First-principles data

We ran LDA on the ordered Cd0.2Zn0.8Se0.4Te0.6 (11-20) surface [R3m, rhombohedral] (4.2 Å thick film) (remark: doubtful: it includes the strain energy of another functional's geometry) and found that its γ_surf is 0.31 J/m^2. When the B2PSb (11-20) surface [R3m, rhombohedral] (3.5 Å thick film) is calculated with PBEsol, the γ_surf is 0.97 J/m^2. We ran HSE06 on the point defect Ag_Pt (next to 6 Al, 2 Ni and 4 Pt) in Pt-Ni-Al compound Pt3NiAl2 [C2/m, monoclinic] (substitution level 1/18) and found that its energy of substitution is 1.71 eV. When the (100) facet of Pd-Au compound Pd7Au5 [C2/m, monoclinic] (19.2 Å thick film) is calculated with r2SCAN, the average nearest-neighbour interatomic distance is 2.795 Å, the film thickness t from the outermost nuclear positions is 17.87 Å and the shortest interatomic distance is 2.777 Å. We ran r2SCAN on the neutral point defect Hg_Ir in iridium mercury oxide (Ir2HgO6) [P-31m, trigonal] (27-atom supercell) (remark: doubtful) and found that its density of states within about 0.4 eV of the Fermi energy is 0.515 states/eV per atom, its electron spin polarization in an energy window around EF is 5.82 %, its total spin magnetic moment of the cell is 0.973 Bohr magnetons and its largest local magnetic moment (spin contribution) is 0.878 Bohr magnetons. We ran optPBE-vdW on titanium indium nitride (Ti2InN) [P6_3/mmc, hexagonal] and found that its density of states within about 0.2 eV of the Fermi energy is 0.571 states/eV per atom. When the (100) surface of Rb2PdH4 [P42/mnm] (14.5 Å film) is calculated with BEEF-vdW, the electron affinity χ is 1.90 eV. We ran PBEsol+DMFT on the point defect Sb_Si (site 2 of 3) in iron silicide (Fe11Si5) [Pm-3m, cubic] (dopant: Sb, 10%) and found that its maximum long-time d-shell magnetic moment in the paramagnetic phase is 2.393 Bohr magnetons and its highest instantaneous on-site magnetic moment of the d electrons is 2.638 Bohr magnetons. When a neutral Zn-on-Au antisite in Au4Zn3In [P4/mmm] (32-atom cell, from the pure elements) is calculated with r2SCAN+SOC (remark: doubtful: it includes the strain energy of another functional's geometry), the formation energy E_f is 0.33 eV. We ran r2SCAN on the (110) facet of chromium cobalt germanide (Cr2CoGe) [F-43m, cubic] (6.0 Å thick film) (remark: doubtful) and found that its computed band gap Eg is 0.00 eV. We ran PET-OMAD-S (machine-learned potential) on ruthenium palladium arsenide (RuPdAs) [F-43m, cubic] and found that its bulk modulus K is 190 GPa. When the (10-11) facet of Ca-Pb compound Ca5Pb3 [P6_3/mcm, hexagonal] (13.0 Å thick film) is calculated with PBEsol, the WF is 2.83 eV. We ran HSE06 on Sn4As3S [Cmmm, orthorhombic] (remark: doubtful: the cell's symmetry or starting geometry may have kept it from a lower structure) and found that its density of states within about 0.4 eV of the Fermi energy is 0.364 states/eV per atom. We ran HSEsol on the (100) facet of barium mercury antimonide (Ba2HgSb2) [Cmc2_1, orthorhombic] (7.3 Å thick film) and found that its valence band maximum below the vacuum level is 4.01 eV. When Ru6Pt [C2/m] is calculated with PET-OMAD-S (machine-learned potential) (remark: without LO-TO splitting), the maximum zone-center phonon frequency (no LO-TO splitting) is 216 cm-1. When ordered Mg0.5Zn0.25Cd0.25S [Cm, monoclinic] is calculated with HSEsol, the computed band gap Eg is 3.19 eV. When an ultrathin sheet of PdN2O6 [P2_1/c, monoclinic] (1L nanosheet) is calculated with HSE06, the computed band gap Eg is 3.65 eV. When the (110) facet of Nb-Ni-Sn compound NbNi2Sn [Fm-3m, cubic] (6.5 Å thick film) is calculated with GAM, the WF is 4.44 eV. We ran PBEsol on Mg substituting for Ag in 2H-AgNiO2 [P63/mmc] (1 in 8) and found that its energy of substitution is -1.95 eV. We ran SCAN+rVV10 on F substituting for N in δ′-Ti2N [I41/amd] (1 in 10) and found that its density of states within about 0.4 eV of the Fermi energy is 0.513 states/eV per atom. When the point defect Zr_Sc (14-fold site) in Sc-Ru-In-Ga compound Sc4RuInGa2 [R-3m, rhombohedral] (substitution level 1/16) is calculated with HSEsol, the density of states within about 0.4 eV of the Fermi energy is 0.310 states/eV per atom. When Al2SbBi [I-42d, tetragonal] is calculated with r2SCAN, the E_form is -0.14 eV per atom. We ran r2SCAN on the wurtzite-derived BeSiN2 (010) surface (11.5 Å thick film) and found that its electron affinity χ is 2.70 eV. When a sheet of V2O5 [C2/m] (1 layer) is calculated with mBEEF, the computed band gap Eg is 2.40 eV. Experiment gives V2O5 (Pmmn) a band gap of 2.17 eV (n-type, bulk oxide). We ran r2SCAN on the La-Ir-Zn compound LaIrZn [P-6m2, hexagonal] and found that its computed band gap Eg is 0.00 eV. When the Y5SbBi4 (100) surface [I4/m, tetragonal] (9.8 Å thick film) is calculated with HSE06, the computed Eg (direct) is 0.609 eV. We ran r2SCAN on Zn substituting for Si in β-ZrSi [Cmcm] (1 in 12) and found that its density of states within about 0.4 eV of the Fermi energy is 0.329 states/eV per atom. We ran PBEsol on Zr4CO [Pnc2, orthorhombic] and found that its density of states within about 0.4 eV of the Fermi energy is 0.747 states/eV per atom. We ran PBEsol on an ultrathin sheet of Hf2TiS5Se and found that its computed width of the largest electronic gap close to EF is 0.375 eV and its computed HOMO-LUMO gap is 0.375 eV. We ran r2SCAN on the (010) facet of barium vanadium tin fluoride (BaVSn2F8) [P-1, triclinic] (11.0 Å thick film) and found that its largest local magnetic moment (spin contribution) is 2.336 Bohr magnetons. We ran PBEsol on cesium zinc silicide (Cs2ZnSi) [Cmcm, orthorhombic] and found that its hole effective mass (harmonic mean over directions) is 0.462 m₀, its VRH shear modulus G is 4.34 GPa, its aggregate Young's modulus Y (VRH) is 11.87 GPa, its Poisson's ratio νH in the Hill approximation is 0.367 and its isotropic aggregate VP is 2.234 km/s. We ran MACE-MPA-0+D3(BJ) (machine-learned potential) on TaSbO5 [Pmc2_1, orthorhombic] (remark: doubtful) and found that its E_form is -2.22 eV per atom.